First-principles data

Compound  Space group  Functional  Remark  Highest zone-center phonon [cm-1]
PtPd₆Au  Fm-3m  SevenNet-l3i5 (machine-learned potential)  without LO-TO splitting  185
CoPd3  I4/mmm  r²SCAN  without LO-TO splitting  219
Sr₂Ir₂AlSi  P4mm  MACE-MPA-0 (machine-learned potential)  without LO-TO splitting  290
VAg  Pmma  GGA-PBEsol  without LO-TO splitting  230
ordered In₀.₅Ga₀.₅Te  I4/mcm  r²SCAN  doubtful: differences from other cells or methods may come from unequal k-meshes, smearings or other settings; without LO-TO splitting  229
MgTiZn  P4/nmm  HSE  without LO-TO splitting  281
RuCoNiAl₃  P4mm  HSE  without LO-TO splitting  416
TiAl₂  Cmmm  GGA-PBEsol  without LO-TO splitting  357